First-principles data

crystal; case; functional; remark; result
isolated neutral Nb–I atom pair; interaction energy as a fraction of the bare internuclear repulsion, lowest state identified; scalar-relativistic r²SCAN; not checked against measurements; "screening function at an interatomic distance of 0.35 Å 0.0944; screening function at an interatomic distance of 0.4 Å 0.0741; screening function at an interatomic distance of 0.45 Å 0.0599; screening function at an interatomic distance of 0.5 Å 0.0495; screening function at an interatomic distance of 0.6 Å 0.0343; screening function at an interatomic distance of 0.7 Å 0.0233"
isolated neutral Na–Pt atom pair; interaction energy as a fraction of the bare internuclear repulsion, lowest state identified; scalar-relativistic r²SCAN; "not checked against measurements; lacks spin-orbit coupling, which matters here"; "screening function at an interatomic distance of 0.9 Å 0.0115; screening function at an interatomic distance of 1 Å 0.00800; screening function at an interatomic distance of 1.1 Å 0.00555; screening function at an interatomic distance of 1.2 Å 0.00382; screening function at an interatomic distance of 1.3 Å 0.00258; screening function at an interatomic distance of 1.4 Å 0.00171"
isolated neutral Mg–Cr atom pair; interaction energy as a fraction of the bare internuclear repulsion, lowest state identified; scalar-relativistic r²SCAN; not checked against measurements; "screening function at an interatomic distance of 0.45 Å 0.0902; screening function at an interatomic distance of 0.5 Å 0.0733; screening function at an interatomic distance of 0.6 Å 0.0510; screening function at an interatomic distance of 0.7 Å 0.0378; screening function at an interatomic distance of 0.8 Å 0.0287; screening function at an interatomic distance of 0.9 Å 0.0214"
isolated neutral Xe–Pt atom pair; interaction energy as a fraction of the bare internuclear repulsion, lowest state identified; scalar-relativistic r²SCAN; not checked against measurements; "screening function at an interatomic distance of 0.9 Å 0.00808; screening function at an interatomic distance of 1 Å 0.00568; screening function at an interatomic distance of 1.1 Å 0.00396"
isolated neutral Ne–V atom pair; interaction energy as a fraction of the bare internuclear repulsion, lowest state identified; scalar-relativistic r²SCAN; "not checked against measurements; r2SCAN's free V atom has a configuration that isn't the lowest in CCSD(T)"; "screening function at an interatomic distance of 2.2 Å 0.000124; screening function at an interatomic distance of 2.4 Å 6.48e-05; screening function at an interatomic distance of 2.6 Å 3.53e-05"
isolated neutral Ru–Pd atom pair; interaction energy as a fraction of the bare internuclear repulsion, lowest state identified; scalar-relativistic r²SCAN; not checked against measurements; "screening function at an interatomic distance of 0.35 Å 0.0973; screening function at an interatomic distance of 0.4 Å 0.0762; screening function at an interatomic distance of 0.45 Å 0.0609; screening function at an interatomic distance of 0.5 Å 0.0498; screening function at an interatomic distance of 0.6 Å 0.0341; screening function at an interatomic distance of 0.7 Å 0.0231"
isolated neutral Al–Ir atom pair; interaction energy as a fraction of the bare internuclear repulsion, lowest state identified; scalar-relativistic r²SCAN; not checked against measurements; "screening function at an interatomic distance of 0.6 Å 0.0331; screening function at an interatomic distance of 0.7 Å 0.0228; screening function at an interatomic distance of 0.8 Å 0.0160"
isolated neutral Cl–Pd atom pair; interaction energy as a fraction of the bare internuclear repulsion, lowest state identified; scalar-relativistic r²SCAN; not checked against measurements; "screening function at an interatomic distance of 0.6 Å 0.0434; screening function at an interatomic distance of 0.7 Å 0.0306; screening function at an interatomic distance of 0.8 Å 0.0208; screening function at an interatomic distance of 0.9 Å 0.0139; screening function at an interatomic distance of 1 Å 0.00935; screening function at an interatomic distance of 1.1 Å 0.00638"
isolated neutral Mg–Ar atom pair; interaction energy as a fraction of the bare internuclear repulsion, lowest state identified; scalar-relativistic r²SCAN; not checked against measurements; "screening function at an interatomic distance of 2.6 Å 0.000433; screening function at an interatomic distance of 2.8 Å 0.000303; screening function at an interatomic distance of 3 Å 0.000208; screening function at an interatomic distance of 3.25 Å 0.000122; screening function at an interatomic distance of 3.5 Å 6.6e-05; screening function at an interatomic distance of 3.75 Å 3.21e-05"
isolated neutral Br–Rh atom pair; interaction energy as a fraction of the bare internuclear repulsion, lowest state identified; scalar-relativistic r²SCAN; not checked against measurements; "screening function at an interatomic distance of 0.3 Å 0.128; screening function at an interatomic distance of 0.45 Å 0.0648; screening function at an interatomic distance of 0.5 Å 0.0512; screening function at an interatomic distance of 0.6 Å 0.0334; screening function at an interatomic distance of 0.7 Å 0.0231; screening function at an interatomic distance of 0.8 Å 0.0163"
isolated neutral C–Xe atom pair; interaction energy as a fraction of the bare internuclear repulsion, lowest state identified; scalar-relativistic r²SCAN; not checked against measurements; "screening function at an interatomic distance of 1.6 Å 0.00158; screening function at an interatomic distance of 1.8 Å 0.000607; screening function at an interatomic distance of 2 Å 0.000144; screening function at an interatomic distance of 2.2 Å -6.73e-05; screening function at an interatomic distance of 2.4 Å -0.000147"
isolated neutral Si–In atom pair; interaction energy as a fraction of the bare internuclear repulsion, lowest state identified; scalar-relativistic r²SCAN; not checked against measurements; "screening function at an interatomic distance of 2 Å -2.51e-05; screening function at an interatomic distance of 2.2 Å -0.000374"
an isolated pair of neutral Al and As atoms; lowest electronic state found, the interaction energy over the bare nuclei's repulsion; scalar-relativistic r²SCAN; not checked against measurements; "screening function at an interatomic distance of 1.1 Å 0.00808; screening function at an interatomic distance of 1.2 Å 0.00590; screening function at an interatomic distance of 1.3 Å 0.00423; screening function at an interatomic distance of 1.4 Å 0.00292; screening function at an interatomic distance of 1.5 Å 0.00189; screening function at an interatomic distance of 1.6 Å 0.00110"
isolated neutral Mn–In atom pair; interaction energy as a fraction of the bare internuclear repulsion, lowest state identified; scalar-relativistic r²SCAN; not checked against measurements; "screening function at an interatomic distance of 1.3 Å 0.00328; screening function at an interatomic distance of 1.4 Å 0.00234; screening function at an interatomic distance of 1.5 Å 0.00162; screening function at an interatomic distance of 1.6 Å 0.00111; screening function at an interatomic distance of 1.8 Å 0.000484; screening function at an interatomic distance of 2 Å 0.000167"
isolated neutral F–Sn atom pair; interaction energy as a fraction of the bare internuclear repulsion, lowest state identified; scalar-relativistic r²SCAN; not checked against measurements; "screening function at an interatomic distance of 0.5 Å 0.0695; screening function at an interatomic distance of 0.6 Å 0.0467; screening function at an interatomic distance of 0.7 Å 0.0322; screening function at an interatomic distance of 0.8 Å 0.0227; screening function at an interatomic distance of 0.9 Å 0.0163; screening function at an interatomic distance of 1 Å 0.0113"
isolated neutral Cu–Ag atom pair; interaction energy as a fraction of the bare internuclear repulsion, lowest state identified; scalar-relativistic r²SCAN; not checked against measurements; "screening function at an interatomic distance of 1.3 Å 0.00239; screening function at an interatomic distance of 1.4 Å 0.00158; screening function at an interatomic distance of 1.5 Å 0.00100; screening function at an interatomic distance of 1.6 Å 0.000601; screening function at an interatomic distance of 1.8 Å 0.000120; screening function at an interatomic distance of 2 Å -0.000108"
isolated neutral In–Sb atom pair; interaction energy as a fraction of the bare internuclear repulsion, lowest state identified; scalar-relativistic r²SCAN; not checked against measurements; "screening function at an interatomic distance of 2.4 Å -7.35e-05; screening function at an interatomic distance of 2.6 Å -0.000111"
isolated neutral Cd–Sn atom pair; interaction energy as a fraction of the bare internuclear repulsion, lowest state identified; scalar-relativistic r²SCAN; not checked against measurements; "screening function at an interatomic distance of 1.4 Å 0.00197; screening function at an interatomic distance of 1.5 Å 0.00137; screening function at an interatomic distance of 1.6 Å 0.000950; screening function at an interatomic distance of 1.8 Å 0.000440; screening function at an interatomic distance of 2 Å 0.000179; screening function at an interatomic distance of 2.2 Å 4.37e-05"
isolated neutral H–La atom pair; interaction energy as a fraction of the bare internuclear repulsion, lowest state identified; scalar-relativistic r²SCAN; "not checked against measurements; r2SCAN's free La atom has a configuration that isn't the lowest in CCSD(T)"; screening function at an interatomic distance of 1.6 Å -0.00318
an isolated pair of neutral K and Pb atoms; lowest electronic state found, the interaction energy over the bare nuclei's repulsion; scalar-relativistic r²SCAN; "not checked against measurements; lacks spin-orbit coupling, which matters here"; "screening function at an interatomic distance of 1.6 Å 0.00150; screening function at an interatomic distance of 1.8 Å 0.000836; screening function at an interatomic distance of 2 Å 0.000459; screening function at an interatomic distance of 2.2 Å 0.000226; screening function at an interatomic distance of 2.4 Å 5.34e-05; screening function at an interatomic distance of 2.6 Å -6.06e-05"
isolated neutral O–Hg atom pair; interaction energy as a fraction of the bare internuclear repulsion, lowest state identified; scalar-relativistic r²SCAN; not checked against measurements; "screening function at an interatomic distance of 1.8 Å -3.84e-05; screening function at an interatomic distance of 2 Å -0.000123"
isolated neutral N–Xe atom pair; interaction energy as a fraction of the bare internuclear repulsion, lowest state identified; scalar-relativistic r²SCAN; not checked against measurements; "screening function at an interatomic distance of 0.2 Å 0.258; screening function at an interatomic distance of 0.25 Å 0.199; screening function at an interatomic distance of 0.3 Å 0.158; screening function at an interatomic distance of 0.35 Å 0.128; screening function at an interatomic distance of 0.4 Å 0.106; screening function at an interatomic distance of 0.45 Å 0.0878"
isolated neutral Co–Zn atom pair; interaction energy as a fraction of the bare internuclear repulsion, lowest state identified; scalar-relativistic r²SCAN; "not checked against measurements; r2SCAN's free Co atom has a configuration that isn't the lowest in CCSD(T)"; "screening function at an interatomic distance of 1.5 Å 0.00107; screening function at an interatomic distance of 1.6 Å 0.000671; screening function at an interatomic distance of 1.8 Å 0.000189; screening function at an interatomic distance of 2 Å -4.38e-05; screening function at an interatomic distance of 2.2 Å -0.000142"
an isolated pair of neutral Co and Ag atoms; lowest electronic state found, the interaction energy over the bare nuclei's repulsion; scalar-relativistic r²SCAN; "not checked against measurements; r2SCAN's free Co atom has a configuration that isn't the lowest in CCSD(T)"; "screening function at an interatomic distance of 1.6 Å 0.000698; screening function at an interatomic distance of 1.8 Å 0.000185; screening function at an interatomic distance of 2 Å -6.6e-05; screening function at an interatomic distance of 2.2 Å -0.000180"
isolated neutral S–Mo atom pair; interaction energy as a fraction of the bare internuclear repulsion, lowest state identified; scalar-relativistic r²SCAN; not checked against measurements; "screening function at an interatomic distance of 1.1 Å 0.00787; screening function at an interatomic distance of 1.2 Å 0.00543; screening function at an interatomic distance of 1.3 Å 0.00363; screening function at an interatomic distance of 1.4 Å 0.00226; screening function at an interatomic distance of 1.5 Å 0.00127; screening function at an interatomic distance of 1.6 Å 0.000566"
an isolated pair of neutral Ir and Bi atoms; lowest electronic state found, the interaction energy over the bare nuclei's repulsion; scalar-relativistic r²SCAN; "not checked against measurements; lacks spin-orbit coupling, which matters here"; "screening function at an interatomic distance of 2 Å 7.59e-06; screening function at an interatomic distance of 2.2 Å -5.13e-05; screening function at an interatomic distance of 2.4 Å -7.12e-05"
isolated neutral Ar–K atom pair; interaction energy as a fraction of the bare internuclear repulsion, lowest state identified; scalar-relativistic r²SCAN; not checked against measurements; "screening function at an interatomic distance of 1.6 Å 0.00475; screening function at an interatomic distance of 1.8 Å 0.00278; screening function at an interatomic distance of 2 Å 0.00156; screening function at an interatomic distance of 2.2 Å 0.000846; screening function at an interatomic distance of 2.4 Å 0.000452; screening function at an interatomic distance of 2.6 Å 0.000243"
isolated neutral Ni–Hg atom pair; interaction energy as a fraction of the bare internuclear repulsion, lowest state identified; scalar-relativistic r²SCAN; not checked against measurements; "screening function at an interatomic distance of 0.35 Å 0.0857; screening function at an interatomic distance of 0.4 Å 0.0667; screening function at an interatomic distance of 0.45 Å 0.0529; screening function at an interatomic distance of 0.5 Å 0.0424; screening function at an interatomic distance of 0.6 Å 0.0269; screening function at an interatomic distance of 0.7 Å 0.0173"
an isolated pair of neutral Ni and Au atoms; lowest electronic state found, the interaction energy over the bare nuclei's repulsion; scalar-relativistic r²SCAN; not checked against measurements; "screening function at an interatomic distance of 0.35 Å 0.0857; screening function at an interatomic distance of 0.4 Å 0.0665; screening function at an interatomic distance of 0.45 Å 0.0526; screening function at an interatomic distance of 0.5 Å 0.0421; screening function at an interatomic distance of 0.6 Å 0.0268; screening function at an interatomic distance of 0.7 Å 0.0170"
isolated neutral Co–Sb atom pair; interaction energy as a fraction of the bare internuclear repulsion, lowest state identified; scalar-relativistic r²SCAN; "not checked against measurements; r2SCAN's free Co atom has a configuration that isn't the lowest in CCSD(T)"; "screening function at an interatomic distance of 1.6 Å 0.000731; screening function at an interatomic distance of 1.8 Å 0.000178; screening function at an interatomic distance of 2 Å -8.93e-05; screening function at an interatomic distance of 2.2 Å -0.000212"
an isolated pair of neutral Ti and As atoms; lowest electronic state found, the interaction energy over the bare nuclei's repulsion; scalar-relativistic r²SCAN; not checked against measurements; "screening function at an interatomic distance of 0.6 Å 0.0394; screening function at an interatomic distance of 0.7 Å 0.0277; screening function at an interatomic distance of 0.8 Å 0.0201"
isolated neutral H–K atom pair; interaction energy as a fraction of the bare internuclear repulsion, lowest state identified; scalar-relativistic r²SCAN; not checked against measurements; "screening function at an interatomic distance of 0.05 Å 0.717; screening function at an interatomic distance of 0.07 Å 0.644; screening function at an interatomic distance of 0.1 Å 0.551; screening function at an interatomic distance of 0.125 Å 0.488; screening function at an interatomic distance of 0.15 Å 0.437; screening function at an interatomic distance of 0.2 Å 0.361"